Calculated properties

1. ordered MgSn0.5Ge0.5As2 [I-4]: phonons at Γ and the response to a field (r²SCAN) ε_s (AMSET input) 12.2, effective polar optical phonon energy ħω_po 33 meV
2. Ba12Pd5Cu [C2/m]: isotropic Eliashberg theory in r²SCAN isotropic Eliashberg T_c (r2SCAN) 0.0 K
3. V3Al2O [P4132]: PBEsol modulus of rigidity 110 GPa, Young's modulus (Y) 278 GPa
4. WTeS [P-3m1]: r²SCAN+rVV10 theoretical density 8.63 g/cc, formation energy with respect to competing phases 107 meV per atom, atomization energy per atom 5.07 eV/atom
5. Bi4GeTe7 [P-3m1]: r²SCAN, of the electrons alone, at long wavelengths birefringence magnitude 1.032, optical index n 5.217
6. ilmenite-type SnTiO3: HSE06+D3 (remark: with a line 92% as strong at 415 cm⁻¹) HSE06 frequency of the most intense IR mode 268 1/cm
7. Sc2Li3 [I4/mmm]: r2SCAN mean atomic volume 21.2 A^3/atom
8. SnP2Se6 [R3]: optB86b-vdW mean atomic volume 25.7 A^3/atom
9. AlCdCuTe3 [Cm]: HSEsol total magnetic moment per atom 0.00 μ_B/atom
10. WSrN3 [P21/c], temperature: 300, grain: 20: r²SCAN+rVV10 lattice contribution to the c-axis thermal conductivity at 300 K from Boltzmann transport theory at the r2SCAN level 4.86 W/m-K
11. Cd2ZnS3 [Imm2]: r²SCAN+rVV10 lattice thermal conductivity along the a axis at 300 K from the Boltzmann transport equation with r2SCAN 10.31 W/m-K, κ_ph(300 K) parallel to b from the Peierls–Boltzmann equation at the r²SCAN level 8.49 W/m-K, lattice contribution to the c-axis thermal conductivity at 300 K from Boltzmann transport theory at the r2SCAN level 9.02 W/m-K, phonon MFP at 50% of cumulative κ_L at 300 K from the Boltzmann transport equation with r2SCAN 130.8 nm, average lattice thermal conductivity κ_L at 300 K without isotope scattering (Boltzmann transport equation, r2SCAN) 9.67 W/m-K, relative weight of four-phonon processes in the scattering of heat-conducting phonons at 300 K (r2SCAN Boltzmann transport) 26.9 %
12. AlGa2AsTe3 [Cm]: r2SCAN ε_elec from r2SCAN 9.68
13. ordered Mg0.5Cd0.25Zn0.25Se [I-42m]: AMSET without the carriers' screening of phonons (r²SCAN's bands fitted to HSE06's, with spin-orbit coupling) μ_e (AMSET, 900 K) 51 cm2/V·s, peak n-type thermoelectric power factor S²σ at 900 K from AMSET 4.2 μW/(cm K²), AMSET-predicted Seebeck coefficient α at 900 K for 10¹⁹ cm⁻³ electron doping -225 μV/K, zT_max (n-type, 900 K, assumed κ_lat) 0.30, AMSET electron mobility along the second-best axis at 900 K 52 cm2/V·s, intrinsic electron–polar-phonon scattering rate at 900 K 165.3 per ps
14. Zr8O2N3 [C2/m]: r2SCAN K_0 187 GPa
15. L10 PdFe: r2SCAN mean atomic volume 13.7 A^3/atom
16. In3Se2S2 [C2/m]: PBEsol heat of formation -0.53 eV/atom
17. InRbTe2 [I4/mcm]: r²SCAN+rVV10 maximum directional lattice thermal conductivity at 300 K from the Boltzmann transport equation with r2SCAN 2.35 W/m-K
18. LiNdO2 [P21/c]: a thermal average over PBEsol's bands (fitted to HSE06's) m*_cond (electrons, HSE06 bands) 1.367 mₑ
19. KLa2NbO6 [P21/c], (011) surface: r2SCAN specific surface energy 0.78 J/m^2
20. TaNdO4 [P21/c]: Boltzmann equation in r²SCAN wave-like tunneling fraction of the lattice thermal conductivity at 300 K from the Boltzmann transport equation with r2SCAN 16.42 %, ratio of largest to smallest principal lattice thermal conductivity at 300 K from the phonon Boltzmann equation at the r²SCAN level 2.27, lattice thermal conductivity along the least conductive direction at 300 K (BTE, r2SCAN) 1.94 W/m-K, average phonon broadening relative to mode frequency at 300 K from the BTE with the r2SCAN functional 2.72 %, average κ_L (r2SCAN, 300 K) 3.19 W/m-K
21. SnMgCu2Te4 [I-42m]: r2SCAN maximum directional lattice thermal conductivity at 300 K from the Boltzmann transport equation with r2SCAN 6.44 W/m-K
22. ZrHfSb [P4/nmm], start: r²SCAN: G0W0@r²SCAN τ_e at 2 eV (G₀W₀) 6.9 fs, inelastic mean free path (IMFP) of 2 eV electrons from G₀W₀ 2.6 nm, G0W0 hole lifetime at 2 eV 4.6 fs, G0W0 hole inelastic mean free path at 2 eV 1.1 nm, inelastic mean free path (IMFP) of 5 eV electrons from G₀W₀ 0.6 nm
23. GaPrTe2 [Pmc21], (021) slab: r²SCAN+rVV10 specific surface energy 0.61 J/m^2
24. Cu2CdSiTeS3 [Cm]: r2SCAN heat of formation -0.50 eV/atom
25. HfCa2O4 [Pbam]: r2SCAN ε_elec from r2SCAN 3.74
26. MgB4 [Pnma]: r²SCAN+rVV10 (remark: with a line 82% as strong at 1133 cm⁻¹) dominant Raman peak position (700–1400 cm⁻¹ window) 959 1/cm
27. TiSb2 [I4/mcm]: r²SCAN, for the best-conducting or the mean polarisation (remark: above a zero of ε1 at 0.17 eV that is too damped to count) ħω_p of the lowest plasmon (most conductive polarisation or polarisation average) 17.37 eV
28. LiNbO3-type TiZnO3: r2SCAN K_0 195 GPa
29. VZrAs [I4/mmm]: r2SCAN K_0 145 GPa
30. BaZr4As6O24 [R-3]: r2SCAN modulus of rigidity 36 GPa, Young's modulus (Y) 87 GPa
31. MgP2 [P63/mmc], no spin: optB86b-vdW calculated band gap 0.00 eV
32. Sc3BiTe2 [R-3m]: r2SCAN Allen-Dynes logarithmic average frequency ω_ln calculated with the r2SCAN functional 16.0 meV, twice the first moment of the Eliashberg function α²F(ω) in r2SCAN 83 meV²